Relaxed structures from a DFT study of a regular Si-O bond near the interface of amorphous SiO2 on β-Ga2O3(-201)

They can include metastable forms and reference structures, such as a clean host or a free molecule. Learned potentials proposed many of the starting structures, and made any amorphous part.

A reaction's end (Ga60HO156Si33, net moment 1 μB), relaxed in r2SCAN:
250
Lattice="10.5862 0 0 0.3246 10.5813 0 0 0 27.0751" pbc="T T T"
Ga 4.096 6.819 0.315
Ga 7.987 0.582 0.367
Ga 10.257 2.882 0.633
Ga 1.762 4.749 0.68
O 9.776 1.097 0.821
O 3.513 5.146 0.843
O 5.824 7.162 0.89
O 8.047 9.381 0.872
O 1.416 3.022 1.124
O 8.982 6.552 1.053
O 2.06 0.334 1.214
O 10.769 8.886 1.245
Ga 6.374 8.829 1.311
O 6.932 1.633 1.393
O 6.293 4.466 1.447
O 3.024 7.991 1.366
O 4.107 2.367 1.464
O 5.126 10.1 1.49
O 9.062 3.861 1.552
O 0.828 5.97 1.666
Ga 4.558 4.072 2.208
Ga 9.034 8.436 2.245
Ga 0.145 0.069 2.27
Ga 5.31 1.197 2.322
Ga 7.44 3.226 2.291
Ga 6.582 6.094 2.321
Ga 2.47 2.083 2.404
Ga 1.468 7.537 2.42
Ga 3.523 9.596 2.401
Ga 9.689 5.449 2.532
O 7.204 7.981 2.958
O 9.519 10.034 3.242
O 0.787 1.508 3.311
O 1.707 9.303 3.313
O 3.488 0.725 3.446
O 5.781 2.856 3.439
O 2.981 3.661 3.398
O 7.955 5.3 3.441
O 5.075 5.665 3.374
O 10.052 7.274 3.402
O 6.357 0.082 3.618
O 8.527 2.262 3.638
O 10.709 4.364 3.722
O 4.539 8.53 3.658
O 2.312 6.523 3.776
Ga 8.028 0.584 4.152
Ga 10.222 2.664 4.194
Ga 1.837 4.803 4.215
Ga 4.04 6.864 4.24
Ga 6.203 9.021 4.25
Ga 5.593 3.055 5.244
Ga 1.53 9.415 5.203
Ga 3.407 0.91 5.288
Ga 7.776 5.204 5.284
Ga 9.924 7.31 5.265
O 1.015 7.765 5.849
O 5.081 1.391 5.874
O 7.273 3.538 5.867
O 9.459 5.643 5.901
O 3.2 9.82 5.852
O 0.041 0.026 5.993
O 7.877 0.698 6.034
O 4.434 4.234 6.049
O 6.579 6.403 6.003
O 8.711 8.496 5.976
O 2.242 2.114 6.06
O 10.081 2.797 6.065
O 1.662 4.899 6.08
O 3.841 7.02 6.084
O 6.003 9.15 6.076
Ga 2.07 6.657 7.034
Ga 9.381 10.025 7.013
Ga 6.089 0.335 7.103
Ga 0.684 1.538 7.071
Ga 8.298 2.435 7.059
Ga 2.887 3.635 7.063
Ga 10.503 4.526 7.099
Ga 5.058 5.771 7.054
Ga 7.192 7.908 7.087
Ga 4.223 8.78 7.106
O 3.272 5.392 8.043
O 9.492 1.194 8.077
O 1.094 3.295 8.141
O 5.431 7.527 8.081
O 2.684 8.15 8.137
O 7.608 9.653 8.068
O 4.851 10.33 8.125
O 6.776 1.843 8.166
O 8.945 3.925 8.169
O 0.56 6.059 8.157
O 10.396 8.94 8.238
O 1.686 0.47 8.327
O 6.07 4.717 8.326
O 8.228 6.801 8.298
O 3.895 2.612 8.37
Ga 9.927 7.262 8.797
Ga 1.502 9.368 8.839
Ga 5.593 3.035 8.928
Ga 7.764 5.122 8.896
Ga 3.367 0.933 8.953
Ga 3.097 5.482 9.837
Ga 9.318 1.337 9.92
Ga 5.213 7.675 9.927
Ga 7.408 9.808 9.924
Ga 0.894 3.429 10.008
O 6.936 8.09 10.404
O 9.127 10.241 10.413
O 4.741 5.976 10.484
O 0.391 1.765 10.587
O 2.572 3.899 10.616
O 9.786 7.318 10.669
O 4.149 8.916 10.714
O 1.29 9.336 10.683
O 5.967 0.327 10.847
O 3.145 1.153 10.779
O 5.6 3.192 10.797
O 7.612 5.181 10.789
O 10.274 4.562 10.901
O 2.104 6.592 11.015
O 8.295 2.267 11.313
Ga 7.926 7.04 11.581
Ga 10.186 9.179 11.614
Ga 5.766 4.881 11.731
Ga 0.301 6.176 11.736
Ga 2.644 8.457 11.787
Ga 1.459 0.76 11.92
Ga 4.652 10.457 11.95
Ga 6.422 1.81 11.972
Ga 3.563 2.757 11.953
Ga 8.742 4.096 12.002
O 8.604 8.634 12.476
O 10.368 0.163 12.648
O 6.324 6.448 12.606
O 4.175 4.412 12.735
Ga 2.939 5.721 12.657
O 2.911 10.071 12.708
O 4.765 1.579 12.797
O 0.677 7.887 12.849
O 1.939 2.339 12.922
O 8.956 5.97 12.929
Ga 9.114 1.401 12.977
O 1.245 5.191 13.051
O 3.588 7.347 13.084
O 6.948 3.715 13.186
O 5.642 9.376 13.232
O 7.463 0.739 13.393
O 9.69 3.099 13.402
Ga 7.435 9.514 13.545
Ga 5.354 7.613 13.649
Ga 0.863 3.535 13.791
Si 8.396 6.602 14.411
O 7.285 7.818 14.527
Si 0.561 7.911 14.491
Si 6.958 3.913 14.838
O 9.73 7.305 15.026
O 0.871 9.421 14.963
O 1.646 6.914 15.133
O 7.812 5.275 15.164
O 7.608 2.591 15.537
O 5.486 4.093 15.543
O 0.936 4.173 15.498
O 4.756 7.269 15.487
O 9.276 0.465 15.628
H 4.025 6.574 15.553
Si 1.566 5.551 16.01
O 3.219 5.356 16.078
Si 0.507 10.501 16.097
O 1.174 1.206 16.278
Si 8.108 1.326 16.395
O 3.281 2.852 16.462
Si 4.224 4.149 16.549
O 6.872 0.391 16.901
Si 4.842 8.096 16.907
O 3.87 9.394 16.906
O 6.375 8.533 17.139
Si 2.119 2.083 17.291
O 0.816 5.958 17.369
O 0.538 9.643 17.458
O 8.903 1.807 17.708
Si 6.765 9.85 18.012
O 4.653 4.527 18.082
O 4.268 7.127 18.063
O 3.013 1.126 18.225
O 8.084 4.229 18.231
O 1.292 3.018 18.33
Si 3.795 10.191 18.342
Si 10.756 6.324 18.793
O 9.138 6.505 18.822
O 5.367 10.178 18.828
Si 8.446 2.796 18.882
Si 4.919 5.91 18.916
O 6.499 6.245 18.921
Si 0.999 9.269 18.962
O 7.999 9.548 19.015
Si 7.907 5.528 19.189
O 2.586 9.516 19.197
O 0.786 7.712 19.294
O 7.083 2.235 19.567
Si 0.631 3.502 19.742
O 0.565 5.117 19.782
O 9.72 2.892 19.87
O 10.541 10.143 19.856
Si 8.998 9.815 20.281
O 4.302 5.916 20.401
O 7.88 4.986 20.708
O 8.065 0.456 21.119
Si 6.926 1.582 21.054
O 1.438 3.079 21.053
O 5.453 0.946 21.241
O 9.108 8.559 21.296
O 3.305 10.329 21.726
Si 4.382 5.604 22.009
O 7.315 2.734 22.11
Si 7.283 4.352 22.082
Si 4.137 0.845 22.179
O 5.718 4.72 22.233
O 3.533 2.321 22.271
Si 2.32 3.361 22.377
O 3.012 4.822 22.397
O 0.891 8.809 22.532
Si 9.829 8.658 22.758
Si 2.164 9.805 22.825
O 4.518 6.909 22.954
O 8.262 4.904 23.226
O 1.181 0.605 23.31
O 9.262 10.004 23.475
O 9.337 7.337 23.555
O 4.627 0.476 23.669
O 1.407 3.124 23.718
O 3.081 9.212 24.01
Si 8.278 6.236 24.148
O 6.746 6.682 24.241
Si 0.88 1.742 24.397
Si 5.227 7.188 24.423
O 9.885 1.605 24.72
Si 4.413 9.912 24.659
O 5.512 8.761 24.751
Si 8.976 0.233 24.877
O 7.654 0.694 25.645
O 8.717 5.832 25.626
O 4.285 6.626 25.588
O 1.62 1.459 25.823
O 9.932 9.685 25.875
O 4.062 10.553 26.1
O 0.258 7.226 26.292
O 1.808 9.394 26.305
Si 2.238 0.2 26.66
O 10.716 4.626 26.688
Si 0.383 8.78 26.673
Si 9.811 6.044 26.773

A reaction's end (Ga60HO156Si33, net moment 1 μB), relaxed in HSE06:
250
Lattice="10.5862 0 0 0.3246 10.5813 0 0 0 27.0751" pbc="T T T"
Ga 4.101 6.847 0.31
Ga 7.993 0.606 0.374
Ga 10.257 2.909 0.666
Ga 1.752 4.778 0.699
O 9.774 1.129 0.846
O 3.504 5.179 0.84
O 5.818 7.19 0.92
O 8.042 9.413 0.906
O 1.424 3.04 1.116
O 8.969 6.554 1.061
O 2.068 0.335 1.218
Ga 6.375 8.852 1.338
O 10.761 8.9 1.273
O 6.936 1.652 1.411
O 3.034 8.011 1.39
O 4.112 2.391 1.49
O 6.287 4.488 1.475
O 5.133 10.122 1.539
O 9.062 3.878 1.59
O 0.826 5.995 1.693
Ga 4.55 4.101 2.22
Ga 0.145 0.091 2.283
Ga 5.314 1.226 2.343
Ga 7.433 3.244 2.306
Ga 6.573 6.116 2.342
Ga 9.03 8.474 2.281
Ga 2.47 2.108 2.41
Ga 1.481 7.558 2.433
Ga 3.52 9.621 2.425
Ga 9.683 5.48 2.549
O 7.195 8.018 2.983
O 0.778 1.541 3.306
O 1.702 9.323 3.334
O 9.519 10.069 3.263
O 2.967 3.696 3.394
O 5.065 5.692 3.388
O 10.03 7.299 3.423
O 3.472 0.755 3.467
O 5.777 2.881 3.463
O 7.946 5.339 3.46
O 6.362 0.111 3.641
O 8.527 2.285 3.657
O 10.714 4.389 3.735
O 4.533 8.547 3.681
O 2.315 6.543 3.792
Ga 8.028 0.615 4.174
Ga 10.22 2.695 4.202
Ga 1.837 4.829 4.24
Ga 4.037 6.884 4.269
Ga 6.186 9.059 4.264
Ga 1.538 9.421 5.231
Ga 3.407 0.936 5.312
Ga 5.591 3.079 5.272
Ga 7.768 5.228 5.301
Ga 9.93 7.323 5.291
O 3.212 9.838 5.847
O 5.09 1.405 5.875
O 7.279 3.554 5.864
O 9.459 5.651 5.89
O 1.023 7.771 5.853
O 0.051 0.036 6.017
O 7.889 0.716 6.05
O 6.577 6.414 6.032
O 8.722 8.51 6.001
O 2.255 2.14 6.09
O 10.091 2.811 6.072
O 4.436 4.251 6.089
O 1.677 4.914 6.102
O 3.845 7.027 6.109
O 6.013 9.164 6.084
Ga 9.384 10.041 7.034
Ga 6.088 0.362 7.127
Ga 0.691 1.561 7.083
Ga 8.294 2.46 7.074
Ga 2.889 3.67 7.12
Ga 10.501 4.546 7.108
Ga 5.047 5.791 7.102
Ga 2.076 6.667 7.085
Ga 7.192 7.925 7.103
Ga 4.226 8.801 7.122
O 9.488 1.223 8.086
O 3.265 5.415 8.121
O 0.527 6.086 8.12
O 5.436 7.551 8.094
O 2.671 8.204 8.103
O 7.604 9.681 8.079
O 4.843 10.36 8.11
O 6.765 1.882 8.162
O 1.092 3.317 8.157
O 8.941 3.954 8.159
O 10.402 8.955 8.249
O 1.692 0.489 8.323
O 6.092 4.724 8.323
O 8.242 6.818 8.293
O 3.914 2.615 8.38
Ga 9.931 7.281 8.825
Ga 7.77 5.151 8.905
Ga 1.503 9.393 8.855
Ga 3.368 0.948 8.967
Ga 5.592 3.068 8.963
Ga 9.339 1.334 9.927
Ga 7.42 9.813 9.947
Ga 0.941 3.421 10.032
Ga 3.118 5.519 9.974
Ga 5.26 7.664 9.955
O 6.981 8.087 10.399
O 9.141 10.245 10.401
O 4.808 5.965 10.471
O 0.401 1.769 10.577
O 2.62 3.873 10.607
O 9.814 7.304 10.678
O 4.177 8.907 10.683
O 1.307 9.414 10.688
O 5.97 0.357 10.816
O 3.138 1.137 10.78
O 5.619 3.238 10.819
O 7.657 5.2 10.779
O 2.023 6.763 10.771
O 10.346 4.572 10.924
O 8.305 2.283 11.258
Ga 7.963 7.035 11.604
Ga 10.21 9.167 11.6
Ga 0.482 6.179 11.682
Ga 2.69 8.363 11.74
Ga 5.724 4.919 11.805
Ga 1.476 0.689 11.892
Ga 4.651 10.447 11.946
Ga 6.41 1.834 11.962
Ga 3.529 2.791 12.005
Ga 8.759 4.134 11.977
O 8.63 8.648 12.448
O 10.368 0.163 12.634
O 6.352 6.473 12.625
O 2.927 9.998 12.676
O 4.75 1.583 12.768
O 4.18 4.412 12.826
O 0.672 7.864 12.828
Ga 9.111 1.402 12.917
O 1.917 2.293 12.913
O 8.953 5.953 12.942
O 1.405 5.141 12.993
O 3.635 7.279 13.018
O 6.965 3.695 13.166
O 5.679 9.369 13.172
O 7.469 0.742 13.333
O 9.674 3.096 13.331
Ga 7.455 9.514 13.515
Ga 3.071 5.674 13.573
Ga 0.831 3.524 13.712
Ga 5.369 7.636 13.721
Si 8.386 6.583 14.407
Si 0.525 7.883 14.458
O 7.361 7.857 14.509
Si 6.971 3.88 14.818
O 1.607 6.817 15.018
O 9.739 7.245 15.039
O 0.854 9.367 14.975
O 7.779 5.264 15.155
O 0.75 4.147 15.428
O 4.84 7.266 15.423
O 7.634 2.566 15.515
O 5.484 3.995 15.49
O 9.274 0.449 15.6
O 3.127 5.17 15.641
Si 1.479 5.468 15.93
Si 0.483 10.466 16.096
O 1.182 1.137 16.299
Si 8.109 1.297 16.386
O 3.236 2.821 16.439
Si 4.174 4.127 16.404
Si 4.903 8.067 16.775
O 3.987 9.432 16.833
O 6.88 0.369 16.898
H 2.2 7.939 17.019
O 6.431 8.5 17.158
Si 2.134 2.014 17.302
O 0.891 5.886 17.348
O 0.443 9.629 17.462
O 8.904 1.761 17.7
O 4.487 4.628 17.916
O 4.3 7.202 18.026
Si 6.783 9.816 18.014
O 3.066 1.09 18.218
O 8.07 4.157 18.204
O 1.296 2.942 18.337
Si 3.848 10.145 18.292
Si 10.762 6.271 18.747
O 9.144 6.429 18.732
Si 4.88 5.938 18.824
O 5.396 10.15 18.842
Si 8.439 2.741 18.874
O 6.479 6.143 18.854
Si 1.004 9.224 18.923
O 8.024 9.557 19.029
Si 7.901 5.473 19.131
O 2.593 9.479 19.107
O 0.771 7.665 19.246
O 7.083 2.189 19.576
Si 0.622 3.457 19.727
O 0.561 5.07 19.737
O 9.712 2.853 19.854
O 10.584 10.085 19.873
O 4.295 5.898 20.331
Si 9.029 9.805 20.284
O 7.912 4.974 20.666
O 8.133 0.462 21.129
Si 6.959 1.55 21.07
O 1.396 3.067 21.064
O 5.515 0.867 21.31
O 9.105 8.558 21.316
O 3.332 10.27 21.728
Si 4.393 5.589 21.936
Si 7.301 4.351 22.035
O 3.546 2.292 22.139
O 7.327 2.735 22.098
Si 4.144 0.813 22.167
O 5.738 4.726 22.159
Si 2.346 3.332 22.334
O 3.04 4.789 22.343
O 0.891 8.786 22.543
Si 9.831 8.652 22.769
Si 2.17 9.776 22.814
O 4.516 6.872 22.919
O 8.26 4.915 23.193
O 1.198 0.589 23.275
O 9.288 9.996 23.508
O 9.325 7.338 23.569
O 4.529 0.533 23.709
O 1.491 3.088 23.715
O 3.058 9.194 24.025
Si 8.27 6.226 24.137
O 6.736 6.657 24.247
Si 0.938 1.713 24.381
Si 5.224 7.189 24.376
O 5.527 8.773 24.624
Si 4.397 9.895 24.645
O 9.947 1.595 24.731
Si 9.008 0.248 24.89
O 8.711 5.816 25.616
O 4.295 6.694 25.583
O 7.693 0.742 25.652
O 1.689 1.409 25.797
O 9.922 9.711 25.923
O 4.082 10.448 26.133
O 0.225 7.237 26.314
O 1.797 9.371 26.333
Si 2.26 0.159 26.668
O 10.7 4.644 26.722
Si 0.365 8.785 26.701
Si 9.783 6.05 26.778

A reaction's end (Ga60HO156Si33, net moment 1 μB), relaxed in HSE06:
250
Lattice="10.5862 0 0 0.3246 10.5813 0 0 0 27.0751" pbc="T T T"
Ga 4.105 6.844 0.296
Ga 7.991 0.596 0.381
Ga 10.256 2.9 0.653
Ga 1.755 4.772 0.67
O 9.776 1.119 0.828
O 3.511 5.17 0.803
O 5.825 7.179 0.896
O 8.049 9.399 0.892
O 1.426 3.036 1.087
O 8.978 6.557 1.06
O 2.064 0.338 1.206
Ga 6.381 8.84 1.325
O 10.767 8.893 1.257
O 6.937 1.649 1.403
O 3.038 8.005 1.37
O 4.117 2.384 1.47
O 6.295 4.479 1.458
O 5.138 10.111 1.514
O 9.068 3.874 1.577
O 0.833 5.988 1.668
Ga 4.557 4.093 2.2
Ga 0.152 0.081 2.273
Ga 5.314 1.215 2.329
Ga 7.439 3.239 2.3
Ga 6.582 6.107 2.327
Ga 9.038 8.457 2.267
Ga 2.474 2.104 2.39
Ga 1.49 7.546 2.42
Ga 3.531 9.609 2.409
Ga 9.695 5.47 2.54
O 7.204 8 2.965
O 9.526 10.055 3.244
O 0.787 1.537 3.284
O 1.717 9.311 3.316
O 3.486 0.745 3.444
O 5.784 2.871 3.449
O 2.975 3.691 3.368
O 7.956 5.323 3.447
O 5.071 5.684 3.366
O 10.052 7.287 3.411
O 6.367 0.096 3.624
O 8.535 2.275 3.643
O 0.139 4.383 3.725
O 4.544 8.538 3.667
O 2.325 6.534 3.779
Ga 8.036 0.601 4.157
Ga 10.23 2.685 4.186
Ga 1.851 4.817 4.23
Ga 4.049 6.874 4.256
Ga 6.202 9.043 4.253
Ga 1.567 9.398 5.213
Ga 3.433 0.915 5.29
Ga 5.614 3.056 5.258
Ga 7.793 5.208 5.288
Ga 9.96 7.303 5.278
O 3.237 9.82 5.841
O 5.111 1.385 5.869
O 7.298 3.537 5.861
O 9.48 5.637 5.892
O 1.05 7.753 5.856
O 0.08 0.013 5.997
O 7.908 0.693 6.035
O 6.605 6.391 6.032
O 8.751 8.486 5.998
O 2.284 2.119 6.07
O 10.113 2.795 6.058
O 4.46 4.229 6.078
O 1.707 4.899 6.095
O 3.871 7.009 6.102
O 6.034 9.144 6.078
Ga 9.415 10.021 7.009
Ga 6.113 0.338 7.114
Ga 0.723 1.535 7.052
Ga 8.322 2.436 7.056
Ga 2.919 3.643 7.1
Ga 10.53 4.524 7.093
Ga 5.074 5.765 7.083
Ga 2.109 6.647 7.081
Ga 7.222 7.905 7.088
Ga 4.253 8.784 7.111
O 9.525 1.193 8.058
O 1.129 3.289 8.134
O 3.31 5.395 8.122
O 0.563 6.06 8.121
O 5.467 7.53 8.092
O 2.708 8.181 8.111
O 7.629 9.655 8.076
O 4.873 10.332 8.121
O 6.8 1.849 8.156
O 8.97 3.928 8.159
O 1.715 0.477 8.325
O 6.1 4.706 8.334
O 8.255 6.808 8.315
O 10.423 8.945 8.255
O 3.934 2.598 8.386
Ga 9.961 7.26 8.795
Ga 1.532 9.376 8.838
Ga 7.788 5.124 8.881
Ga 3.394 0.927 8.961
Ga 5.625 3.031 8.953
Ga 9.373 1.327 9.889
Ga 5.305 7.65 9.935
Ga 7.443 9.808 9.93
Ga 0.988 3.383 9.995
Ga 3.2 5.48 9.967
O 7.01 8.084 10.448
O 9.16 10.245 10.417
O 4.868 5.97 10.539
O 0.43 1.749 10.594
O 2.643 3.86 10.624
O 9.87 7.283 10.671
O 4.24 8.873 10.733
O 1.348 9.378 10.686
O 5.993 0.321 10.839
O 3.161 1.115 10.792
O 5.651 3.197 10.814
O 7.666 5.189 10.786
O 2.105 6.724 10.791
O 10.399 4.549 10.897
O 8.334 2.267 11.244
Ga 0.544 6.143 11.627
Ga 8.049 7.017 11.56
Ga 10.245 9.172 11.57
Ga 2.723 8.346 11.725
Ga 5.814 4.882 11.811
Ga 1.517 0.686 11.914
Ga 8.825 4.086 11.903
Ga 6.432 1.807 11.972
Ga 3.574 2.743 11.976
Ga 4.698 10.415 11.958
O 8.718 8.59 12.483
O 10.412 0.14 12.642
O 2.964 9.969 12.695
O 4.775 1.538 12.789
O 4.243 4.353 12.771
O 6.452 6.426 12.791
O 0.753 7.834 12.838
Ga 9.139 1.383 12.864
O 8.979 5.892 12.902
O 1.95 2.308 12.956
O 1.384 5.178 13.059
O 3.617 7.245 13.08
O 6.948 3.624 13.166
O 5.747 9.336 13.232
O 7.518 0.699 13.328
O 9.695 3.077 13.309
Ga 3.11 5.562 13.498
Ga 7.54 9.47 13.545
Ga 0.831 3.531 13.732
Ga 5.339 7.628 13.684
Si 8.321 6.468 14.32
Si 0.656 7.901 14.433
O 7.576 7.865 14.635
Si 6.982 3.772 14.807
O 0.751 9.395 14.949
O 9.915 6.851 15.004
O 7.749 5.189 15.142
O 1.62 6.906 15.284
O 0.579 4.299 15.417
O 3.56 5.33 15.393
O 7.756 2.518 15.473
H 4.07 6.252 15.523
O 4.858 7.343 15.474
O 5.559 3.738 15.598
O 9.192 0.349 15.736
Si 0.493 5.82 15.815
Si 0.441 10.466 16.124
O 1.076 1.194 16.279
O 3.02 3.018 16.312
Si 4.187 4.127 16.335
Si 8.082 1.299 16.452
Si 4.835 8.134 16.862
O 3.872 9.449 16.87
O 6.795 0.452 16.957
Si 2.03 2.128 17.239
O 6.35 8.57 17.23
O 0.219 6.034 17.349
O 0.527 9.567 17.44
O 8.843 1.834 17.759
O 4.421 4.637 17.866
O 4.187 7.195 18.025
O 3.042 1.207 18.077
Si 6.702 9.903 18.065
O 1.202 2.996 18.326
O 8.084 4.281 18.286
Si 3.766 10.259 18.284
Si 4.772 5.921 18.826
Si 8.393 2.83 18.927
O 6.362 6.168 18.871
Si 10.55 6.388 18.892
O 5.301 10.25 18.853
Si 0.975 9.275 18.959
O 8.963 6.606 19.11
O 7.939 9.624 19.067
O 2.541 9.623 19.154
Si 7.769 5.536 19.269
O 0.769 7.713 19.291
O 7.035 2.283 19.629
Si 0.569 3.526 19.73
O 0.513 5.14 19.731
O 10.505 10.15 19.828
O 9.665 2.922 19.909
O 4.218 5.842 20.343
Si 8.97 9.86 20.302
O 7.708 4.955 20.758
O 1.372 3.127 21.042
O 8.084 0.516 21.148
Si 6.896 1.591 21.102
O 5.452 0.898 21.29
O 9.081 8.606 21.312
O 3.288 10.312 21.724
Si 4.31 5.603 21.971
O 3.493 2.34 22.138
Si 4.091 0.859 22.167
O 7.227 2.724 22.192
Si 7.174 4.335 22.151
Si 2.283 3.369 22.347
O 5.611 4.7 22.283
O 2.941 4.842 22.388
O 0.865 8.805 22.527
Si 9.807 8.665 22.768
Si 2.134 9.805 22.813
O 4.477 6.923 22.892
O 1.143 0.611 23.261
O 8.192 4.899 23.254
O 9.309 7.328 23.532
O 9.254 10 23.506
O 4.49 0.584 23.702
O 1.419 3.104 23.71
O 3.033 9.231 24.016
Si 8.241 6.249 24.147
O 6.715 6.711 24.211
Si 0.888 1.723 24.383
Si 5.199 7.234 24.351
O 5.505 8.818 24.585
Si 4.374 9.936 24.635
O 9.901 1.601 24.734
Si 8.977 0.243 24.897
O 8.683 5.865 25.628
O 4.284 6.728 25.559
O 7.661 0.718 25.659
O 1.66 1.415 25.781
O 9.922 9.702 25.902
O 4.069 10.481 26.122
O 0.228 7.238 26.294
O 1.794 9.378 26.317
Si 2.244 0.171 26.66
O 10.69 4.646 26.695
Si 0.367 8.784 26.69
Si 9.785 6.056 26.774
